r2SCAN meta-GGA gives LiBa2NTe [P4/mmm] a V/N of 28 Å³/atom.